Q: What does LAK on r²SCAN geometries give for an In atom (neighbours O at 2.12, 2.15, 2.23, 2.23, 2.24 and 2.33 Å; nearest metal Zn at 2.89 Å; 4.93 Å from the defect) at an O vacancy (charge +1; the missing O was bonded to 1 In, 1 Ga and 1 Zn; nearest metals Ga at 1.6 Å, In at 2.3 Å, Zn at 2.6 Å, Ga at 3.4 Å and Zn at 3.5 Å) in amorphous oxide with a metal composition of In:Ga:Zn = 2:1:1 (remark: a learned potential made the glass; this form is never the stable one in HSE06)?
A: The s-projected atomic spin population (PAW sphere) is 0.002 electrons, the spin-up minus spin-down p occupancy of the atom's PAW sphere is 0.001 electrons and the nd↑ − nd↓ in the atom's PAW sphere is 0.001 electrons.

Q: What does r²SCAN+rVV10//rev-vdW-DF2 give for an adlayer of acac on the Co/Si-terminated CoSi₂(110) surface (1.21 nm² cell, acac: acetylacetonate) (remark: not checked against measurements; the surface itself rearranges)?
A: The adsorbate formation energy, averaged over all adsorbates at 4.1/nm², with respect to CH₄(g), H₂O(g) and H₂(g) is 5.25 eV.

Q: What does DFT-HSE06 give for Ru at an interstitial site in ZrO₂ in Pca2₁, orthorhombic (remark: a lower state may be missing; less sure for a partly filled d or f shell; the host's gap may be too narrow; this method missed its lab check)?
A: The (0/2−) charge transition level above the VBM is 4.61 eV and the (0/2−) charge transition level below the CBM is 0.92 eV.

Task: estimate the PBE0-D3(BJ)//ωB97X-D3(BJ) result for dissociative ionization of gas-phase NFBr₂ by electron impact to give NFBr⁺ + Br + 2e⁻ (remark: not checked against measurements).
Answer: thermochemical threshold at 0 K 11.54 eV

Q: What does scalar-relativistic Hartree-Fock give for the Li–Ge pair (neutral atoms, isolated) (different orbitals for different spins, lowest state found) (remark: unlike r2SCAN's)?
A: The net unpaired electron count at an internuclear distance of 1.4 Å is 3.

Task: estimate the optB88-vdW//r²SCAN+rVV10 result for the reaction Hf(OtBu)4 → Hf(OtBu)3* + OtBu* (Hf(OtBu)4 = tetrakis(tert-butoxo)hafnium) at a full inhibitor layer of pyridine (bound by pyridine → C5H4N* + ½ H2; 4.7 per nm²), less one molecule per cell, on bare Cu(111) surface (1.48 nm² of surface per supercell) (remark: not checked against measurements; a surface atom is drawn up, over an unknown barrier; from a constrained structure, not a true saddle).
Answer: apparent barrier (transition state vs. separated reactants) 2.28 eV, energy barrier with respect to the adsorbed state 3.53 eV and ΔETS, inhibited minus uninhibited surface, each at its best site 3.04 eV

Q: What does r²SCAN + harmonic transition-state theory on rescaled RPBE geometries and vibrations give for B migration by the interstitial mechanism in Co in Fm-3m (ferromagnetic) (remark: the same calculation in RPBE missed its lab check on diffusivities; this functional tends to overestimate metals' moments)?
A: The log10 diffusivity (m²/s, T = 100 °C) is -23.1, the log10 diffusivity (m²/s, T = 400 °C) is -15.3, the log10 diffusivity (m²/s, T = 800 °C) is -11.7, the Arrhenius activation energy Ea of diffusion at 400 °C is 1.29 eV and the log₁₀[D₀/(m² s⁻¹)] at 400 °C is -5.7.

Q: What does r²SCAN-D4//ωB97X-D3(BJ) give for gaseous Si(NMe2)(OMe) (name: (dimethylamido)(methoxo)silicon) (remark: not checked against measurements)?
A: The IE_v is 8.30 eV and the AIE is 7.79 eV.

Q: What does CCSD(T)//ωB97X-D3(BJ) give for gas-phase silyl group transfer between RhCl(CO)₂ and SiH₂Cl₂ producing Rh(SiHCl₂)(CO)₂ and HCl (remark: not checked against measurements; a lower saddle may exist; its basis overbinds saddles with such heavy atoms, so the barrier is probably too low)?
A: The ΔHTS (298 K, singlet, step 1 of 2, vs. separated reactants) is -47.6 kJ mol⁻¹.

Q: What does PBEsol ΔSCF on r²SCAN+rVV10 geometries give for a Si atom (bonded to N of the surface) of reacted SiH4 (split into SiH2 (on N and Ta) and 2 × H (on Ta)) on clean cubic TaN(100) in a distorted geometry (θ = 0.65 nm⁻²) (remark: not checked against measurements; the thin slab distorts; the surface is metastable, as it has a lower form; the slab is probably too thin, so it may be 0.4 eV off; other products may be lower)?
A: The work-function-corrected Si 2p3/2 binding energy shift vs. Si with 4 bonded H neighbours in SiH₄ vapour (Φ of the adsorbate-free surface added) is -2.77 eV.

Task: estimate the r²SCAN + Boltzmann transport with a constant mean free path result for HfMoP in P-62m, hexagonal (r2SCAN-relaxed structure) (remark: this method missed its lab check; the mean Hall coefficient's sign depends on the scattering that is assumed; the bands' parts of the mean Hall coefficient nearly cancel, so unequal scattering could change even its sign; so anisotropic that a polycrystal's value can lie far from the mean).
Answer: ordinary low-field Hall coefficient RH for B ∥ a at 295 K (negative for electrons) 6.27 ×10⁻¹⁰ m³/C, ordinary part of the weak-field Hall coefficient at 295 K for H//c (RH < 0 if electron-like) -6.53 ×10⁻¹⁰ m³/C and 295 K ordinary Hall coeff. (low field, avg. over directions, − for electrons, + for holes) 2.00 ×10⁻¹⁰ m³/C

Q: What does B3LYP-D4/C-PCM give for the fourth intermediate in the aqueous cleavage of the Si-N bond of Si(NH2)3-N(SiH3)2 (a cluster model of silicon nitride) by acid hydrolysis with H3O⁺ (3 further explicit waters, etchant at 1 mol/L, associative path; at this point: adduct)?
A: The length of the Si–N bond to the leaving group is 1.958 Å.

Q: What does CCSD(T)//ωB97X-D3(BJ) give for the gas-phase dissociative ionization e⁻ + SiClBr2 → SiBr2 + Cl⁺ + 2 e⁻ (remark: not checked against measurements)?
A: The thermochemical threshold at 0 K is 15.70 eV.

Q: What does rev-vdW-DF2//r²SCAN+rVV10 give for C2H6 adsorbed on Si0.5Ge0.5(100)-(2×1), with one Cl on each dimer atom (coverage 0.82 per nm², intact) (remark: not checked against measurements; one random arrangement of the alloy)?
A: The E_ads (negative for stable adsorption) is -0.15 eV.

Q: What does ωB97X-D3(BJ) give for gaseous GeF2Cl⁺ (singlet, cation of: chlorodifluorogermyl radical)?
A: The Hirshfeld charge on Ge is 0.99 e, the Hirshfeld charge on each F atom is -0.09 e and the Hirshfeld charge on Cl is 0.19 e.

Task: estimate the r²SCAN with HSE06 band edges result for a Ga-for-Ti substitution in rutile TiO₂ in P4₂/mnm, tetragonal (best-case growth conditions for incorporation, μ_Ga = -3.57 eV and μ_Ti = -7.76 eV with the elemental standard states as zero) (remark: not checked against measurements).
Answer: formation energy in the +1 charge state with the Fermi level at the valence band maximum 1.90 eV, formation energy in the -1 charge state with the Fermi level at the valence band maximum 2.12 eV and midgap formation energy 0.43 eV

Q: What does rev-vdW-DF2 give for C in place of one Ru atom 2.3 Å below the Ru(10-11) surface (C relaxes off the site) (remark: metastable, as a structure with a displaced host atom lies lower)?
A: The z(C) − z(top atoms of clean surface) is -1.23 Å, the off-site displacement of C is 1.24 Å, the distance between C and the closest Ru atom is 1.94 Å, the q_Bader(C) is -0.56 e and the Δr_max (host atoms) is 0.28 Å.

Q: What does DFT-r2SCAN give for an In atom (bonded to 6 O; 2.86 Å from the defect) at interstitial H (charge +1; as a hydroxyl; nearest metals In at 2.6 Å, In at 2.8 Å, In at 2.9 Å, In at 3.0 Å and Ga at 3.1 Å) in amorphous oxide with a metal composition of In:Ga:Zn = 2:2:1 (remark: not checked against measurements; a learned potential made the glass; without the cell's charged background, about 0.2 eV higher per unit of positive charge; with the core hole its sign may differ)?
A: The initial-state indium 1s core-electron binding energy minus its mean value in the film without defects is 0.08 eV and the initial-state In 1s core-level binding energy shift relative to the same atom in the defect-free structure is -0.04 eV.

Task: estimate the r²SCAN+rVV10 result for the reaction O-HfCl3* + N2H4 → O-HfCl2(NHNH2)* + HCl (co-reactant's ligand exchange; following O-H* + HfCl4 → O-HfCl3* + HCl; the grafted Hf is bonded to one O and one OH of the surface) on hydroxylated α-cristobalite SiO₂(101) with 4.9 single silanols per nm² (slab model with a 1.63 nm² lateral cell) (remark: this method missed its lab check on barriers; the saddle may be that of another motion).
Answer: activation energy with respect to the adsorbed reactant 1.67 eV, apparent activation energy (TS relative to the separated reactants) 0.21 eV, reverse activation energy from the adsorbed products 0.01 eV and overall reaction barrier, maximum energy rise from any state to a subsequent state, including product desorption 2.00 eV

Q: What does HISS give for an O vacancy near the interface between monoclinic HfO₂(001) and amorphous SiO₂, HfO₂ on top (0.8 Å into the monoclinic HfO2 from interface 2, at a site bonded to 2 Hf, Fermi level at the VBM of monoclinic HfO2, against O2 molecules) (remark: one site in one model; not checked against measurements)?
A: The formation energy (q = +2) is -2.39 eV, the formation energy (q = +1) is 1.83 eV, the formation energy (q = 0) is 6.69 eV, the formation energy (q = -1) is 12.81 eV and the formation energy (q = -2) is 19.51 eV.

Task: estimate the B2GP-PLYP-D3(BJ)//ωB97X-D3(BJ) result for the electron-induced dipolar dissociation of gaseous SiH(NSi₂H₆) into H⁻ and Si(NSi₂H₆)⁺ (remark: not checked against measurements).
Answer: thermochemical threshold at 0 K 8.85 eV

Task: estimate the r²SCAN+rVV10 result for the reaction Ru(dmbd)(CO)3 → Ru(dmbd)(CO)2* + CO* (Ru(dmbd)(CO)3 = tricarbonyl(2,3-dimethylbutadiene)ruthenium) on bare Mo(110) surface (1.12 nm² of surface per supercell) (remark: not checked against measurements).
Answer: ΔE, separated reactants → adsorbed products, annealed surface -5.72 eV

Task: estimate the RPBE result for Ta in Im-3m, cubic (relaxed [100] tensile loading at a fixed hydrostatic pressure of 4 GPa, with the pressurized crystal as the stress and strain reference).
Answer: tensile stress (true) at 15% extension 13.1 GPa, tensile stress (true) at 16.6% extension 13.4 GPa, tensile stress (true) at 17.5% extension 13.3 GPa, tensile stress (true) at 18.1% extension 13.1 GPa, tensile stress (true) at 18.8% extension 12.7 GPa and tensile stress (true) at 20% extension 11.8 GPa

Q: What does RPBE//rev-vdW-DF2 give for the reaction Rh(CH3C(O)CHC(CH2)O)(acac)* → Rh(acac)* + CH3C(O)CHC(CH2)O* on Rh(211) (acac: acetylacetonate) (remark: this method puts whole depositions too far uphill)?
A: The reaction energy relative to isolated adsorbed species, without coadsorbate interactions is -0.36 eV.